First-principles data

Sn2Co (space group Fm-3m, cubic), +0.5% biaxial strain in the (001) plane by optB88-vdW => near-Fermi-level density of states (DOS, window half-width ≈ 0.2 eV) 0.674 states/eV per atom, average vF 4.851 10⁵ m/s, E_strained − E_unstrained 0.531 meV/atom, mean in-plane stress σ∥ (positive = tensile) 0.731 GPa
Zr2PdNi3Al2 (space group P3m1) by LDA => near-Fermi-level density of states (DOS, window half-width ≈ 0.2 eV) 0.673 states/eV per atom
Al6Ga2Mn (space group P-62m, hexagonal) by LDA (remark: doubtful) => near-Fermi-level density of states (DOS, window half-width ≈ 0.2 eV) 0.322 states/eV per atom
delafossite CoPdO2, -1.6% biaxial strain in the (10-10) plane by HSE06 => near-Fermi-level density of states (DOS, window half-width ≈ 0.2 eV) 0.073 states/eV per atom, E_strained − E_unstrained 9.439 meV/atom, mean in-plane stress σ∥ (positive = tensile) -9.569 GPa
Sc2Ru3Ga (space group Cmmm) by PBEsol => near-Fermi-level density of states (DOS, window half-width ≈ 0.2 eV) 0.870 states/eV per atom, polycrystalline shear modulus in the Voigt-Reuss-Hill approximation 70.12 GPa, E_Hill 185.6 GPa, polarization-averaged intraband plasma energy 5.172 eV, (ρλ)_avg over directions 8.652 10⁻¹⁶ Ω m², νH 0.324
ordered Hf0.5Zr1.5P (space group I4mm, tetragonal) by PBEsol => near-Fermi-level density of states (DOS, window half-width ≈ 0.2 eV) 0.539 states/eV per atom, polycrystalline shear modulus in the Voigt-Reuss-Hill approximation 67.04 GPa, E_Hill 174.9 GPa, elastic tensor component C11 205.3 GPa, elastic tensor component C12 146.6 GPa, elastic tensor component C13 84.48 GPa
Ga2Zr (space group Cmcm, orthorhombic) by HSE06 => near-Fermi-level density of states (DOS, window half-width ≈ 0.2 eV) 0.491 states/eV per atom
HfVCN (space group I4_1md, tetragonal) by r²SCAN => near-Fermi-level density of states (DOS, window half-width ≈ 0.2 eV) 0.522 states/eV per atom